Calculated properties

cubic Cd₃Nb [Pm3̄m] by DFT (PBEsol) → electron-phonon coupling strength λ 0.141, electron mean free path (EMFP) at 300 K 15.30 nm
orthorhombic PtTe [Cmcm] by r2SCAN meta-GGA → electron-phonon coupling strength λ 0.375, electron mean free path (EMFP) at 300 K 11.46 nm
cubic AgPd₆Pt [Fm3̄m], at the lattice parameters of PtPd₆Cu by DFT (PBEsol) → electron-phonon coupling strength λ 0.262, electron mean free path (EMFP) at 300 K 8.619 nm
orthorhombic CuZr₂P [Amm2] by r2SCAN meta-GGA → electron-phonon coupling strength λ 0.337, electron mean free path (EMFP) at 300 K 5.042 nm
tetragonal Ti₃Hf [P4/mmm] by DFT (PBEsol) (remark: doubtful) → electron-phonon coupling strength λ 1.621, electron mean free path (EMFP) at 300 K 1.454 nm
orthorhombic MgPd₂Ca₂ [Immm] by r2SCAN meta-GGA → electron-phonon coupling strength λ 0.169, electron mean free path (EMFP) at 300 K 20.71 nm
orthorhombic Al₂GaCu [Cmcm] by r2SCAN meta-GGA → electron-phonon coupling strength λ 0.855, electron mean free path (EMFP) at 300 K 6.881 nm
orthorhombic VHfB₄ [Pmma], 2/2 superlattice by DFT (PBEsol) → electron-phonon coupling strength λ 0.522, electron mean free path (EMFP) at 300 K 5.325 nm
tetragonal NiTiSi₄ [P4/mmm], (100) biaxial strain, ε_∥ = +1.6%, ε_⊥ = 0 by DFT (PBEsol) → electron-phonon coupling strength λ 0.262, electron mean free path (EMFP) at 300 K 10.29 nm
trigonal Al₂Ga₂N₃P [P3m1], uniaxial strain ∥ [11̄00]: +1.6% by DFT (PBEsol) (remark: doubtful) → electron-phonon coupling strength λ 0.165, electron mean free path (EMFP) at 300 K 40.35 nm
LuAuGe [P63mc], -2% uniaxial strain along [1-100] by DFT (PBEsol) (remark: doubtful) → electron-phonon coupling strength λ 0.193, electron mean free path (EMFP) at 300 K 19.08 nm
cubic NiRuSc₂ [Fm3̄m] by r2SCAN meta-GGA → electron-phonon coupling strength λ 0.074, electron mean free path (EMFP) at 300 K 31.18 nm
trigonal AlGa₂N₂P [P3m1], (112̄0) biaxial strain, ε_∥ = +2%, ε_⊥ = 0 by r2SCAN meta-GGA (remark: doubtful) → electron-phonon coupling strength λ 0.168, electron mean free path (EMFP) at 300 K 41.97 nm
monoclinic Al₅CuRh₂ [Pm] by r2SCAN meta-GGA → electron-phonon coupling strength λ 0.250, electron mean free path (EMFP) at 300 K 12.19 nm
Ru3Rh2Al5 [P2/m], on the lattice of Ru3Ni2Al5 by r2SCAN meta-GGA → electron-phonon coupling strength λ 0.233, electron mean free path (EMFP) at 300 K 15.42 nm
CaYPtGa [Amm2] by r2SCAN meta-GGA → electron-phonon coupling strength λ 0.483, electron mean free path (EMFP) at 300 K 3.550 nm